First-principles data

Compound, Symmetry, Method, net magnetization [Bohr magnetons per atom]
TiRu₂O₇, "Pnna, orthorhombic", r2SCAN+rVV10, 0.00
CaAlSn₅, "R3m, rhombohedral", DFT (r2SCAN), 0.00